Simulation summary

MoPt2Si3 (space group Pmc21), Ge substituting for Si (next to 1 Mo, 5 Pt and 2 Si), 1 in 12 / GGA-PBEsol / substitution energy: 0.59 eV